Simulation summary

orthorhombic Ba3RuN3 (Cmcm)
functional: r²SCAN
mean Bader charge (Ba): 1.28 e
mean Bader charge (Ru): 0.57 e
mean Bader charge (N): -1.47 e

rhombohedral MgGe3Br8 (R-3m)
functional: r2SCAN+rVV10
mean Bader charge (Mg): 1.71 e
mean Bader charge (Ge): 1.00 e
mean Bader charge (Br): -0.59 e